Computed values

r2SCAN run on Ru4AuAl5 (P4/mmm, #123) finished: volume = 13.7 Å³/atom
r2SCAN+rVV10 run on Rb3Bi2Br3Cl6 (P321) finished: electron mass (in the ab plane) = 0.94 m_e, electron mass (along c) = 0.64 m_e
r2SCAN run on FeNi3Pt2 (Fmmm, #69) finished: site moments (Fe) = 3.24 μB
r2SCAN run on Y2NiAuGa4 (Amm2, #38) finished: colour CIELAB (L*) = 78, colour CIELAB (a*) = 0.00, colour CIELAB (b*) = 2, colour CIELAB (C*) = 2
r2SCAN run on MgSO3 (P21/c) finished: field gradient Vzz (Mg) = 1.67 ×10²¹ V/m², field gradient's asymmetry (Mg) = 0.55, quadrupole coupling size (Mg) = 8.04 MHz, highest NQR line (Mg) = 2.29 MHz, field gradient Vzz (S) = -21.8 ×10²¹ V/m², field gradient's asymmetry (S) = 0.04
r2SCAN+U run on Mg2CoNpO6 (R3, #146) finished: formation energy = -2.71 eV/atom
r2SCAN run on PtSiAs (Pbca, #61) finished: field gradient Vzz (Si) = 5.45 ×10²¹ V/m², field gradient's asymmetry (Si) = 0.93, field gradient Vzz (As) = -7.54 ×10²¹ V/m², field gradient's asymmetry (As) = 0.86, quadrupole coupling size (As) = 56.7 MHz, highest NQR line (As) = 31.6 MHz
r2SCAN+rVV10 run on Rb2PbPuBr8 (P2/m, #10) finished: formation energy = -1.54 eV/atom